DFT results

At the r2SCAN-D4/SMD//B3LYP-D4 level, the Si(NHSiH3)3-NH2 + H2O reaction in aqueous solution (Si–N cleavage, silicon nitride cluster model) (associative route in pure H₂O, 3 explicit waters in addition to the reactants) (remark: this method missed its lab check; in ωB97M-V/SMD it lies below a neighboring minimum, so is no barrier from that side) shows a ΔG of TS2 vs. separated reactants (Si–N cleavage, 25 °C) of -1.2 kJ/mol.

At the ωB97M-V/SMD//B3LYP-D4 level, the aqueous cleavage of the Si-Ge bond of SiH2(GeH3)-GeH3 (a cluster model of SiGe) by F⁻ (3 further explicit waters, etchant at 1 mol/L, associative path) (remark: this method missed its lab check; no saddle was found, so a constrained structure stands in for it) shows a ΔG of TS2 vs. separated reactants (Si–Ge cleavage, 25 °C) of 70.0 kJ/mol and a Gibbs free energy of TS3 (Si-O bond formation) relative to the separated reactants at 25 °C of 73.0 kJ/mol.

According to DLPNO-CCSD(T)/CBS//B3LYP-D4 plus ωB97M-V/SMD solvation, the aqueous cleavage of the Si-N bond of Si(NH2)3-NH2 (a cluster model of silicon nitride) by HO2⁻ (keeping its O-O bond) (extra explicit waters: 3, etchant: 1 M, mechanism: associative) (remark: this method missed its lab check; in ωB97M-V/SMD it lies below a neighboring minimum, so is no barrier from that side) has a free energy of the hydrogen-transfer transition state TS2 with respect to the isolated reactants at 25 °C of 36.8 kJ/mol.

According to r2SCAN-D4/SMD//B3LYP-D4, the oxidation of the In–As bond in the InAs cluster model InCl2(H2O)-AsH2 by H2O2 in aqueous solution (3 additional explicit water molecules, 1 M etchant, stepwise oxidation) (remark: this method missed its lab check; no saddle was found, so a constrained structure stands in for it; includes the metal's uptake of water; the metal may hold too few waters) has a ΔG of TS2 vs. separated reactants (In–As cleavage, 25 °C) of -241.8 kJ/mol.